Mg₂CoSn [P6₃/mmc, hexagonal], (0001) in-plane biaxial strain of -0.5% by HSE => average DOS within approximately ±0.2 eV of the Fermi level 0.326 states/eV per atom
Ca₂YRuO₆ [C2/m, monoclinic] by HSE (remark: not the ground state) => calculated band gap 2.1 eV